1. Ti2SSe2Te in P-3m1: PBE+D3(BJ) a 3.450 angstrom, c lattice constant 25.03 angstrom
2. defect chalcopyrite cadmium gallium selenide in I-4, tetragonal: DFT-PBEsol frequency of the highest optical mode at Γ in the computed cell 253.4 cm-1
3. rhombohedral ZrHf3CN3 in R3m, rhombohedral: DFT-r2SCAN (remark: doubtful: it includes the strain energy of another functional's geometry) formation enthalpy -1.75 eV atom⁻¹
4. trigonal Ga2AlIn3N6 in P31m, trigonal: DFT-PBE estimated Vickers hardness (empirical correlation) 10.76 GPa, polycrystalline longitudinal sound velocity 6.285 km/s, isotropic aggregate V_S 3.442 km/s, elastic Debye temperature θ_D 477.7 K